Computed values

* Er2NiGe in P21/m: Meep, on r2SCAN dense-line contrast of the mask 94.9 %, mask-induced best-focus difference between two pitches 6.6 nm
* Au6Cd8Al in R-3, rhombohedral: Meep, on r2SCAN dense-line contrast of the mask 95.7 %, mask-induced best-focus difference between two pitches 16.4 nm